Computed values

According to HSE06, N on O's site next to interstitial F in α-quartz SiO2 (P3221) (in its lowest form at each charge) (remark: the supercell may bias an open shell's anisotropy; not checked against measurements) has a lowest principal value of the elastic dipole (positive if it expands the crystal) (charge -1, Fermi level at the valence band top) of 2.3 eV, a middle principal value of the elastic dipole (positive if it expands the crystal) (charge -1, Fermi level at the valence band top) of 6.6 eV and a highest principal value of the elastic dipole (positive if it expands the crystal) (charge -1, Fermi level at the valence band top) of 8.6 eV.
According to harmonic transition-state theory on RPBE//rev-vdW-DF2, the reaction Al(Me-amd)Cl2* → Al(Me-amd)Cl* + Cl* on Al/Ni-terminated NiAl(110) (Me-amd: N,N'-dimethylacetamidinate) (remark: the saddle has no imaginary mode on a rigid slab; close to its periodic image, so may depend on the cell's size; DFT didn't follow the whole path; the reactant is unbound in this method, so this means little) has a log10 of the forward rate constant in s⁻¹ (200 °C) of 11.7, a log10 of the forward rate constant in s⁻¹ (300 °C) of 12.1 and a log10 of the forward rate constant in s⁻¹ (400 °C) of 12.5.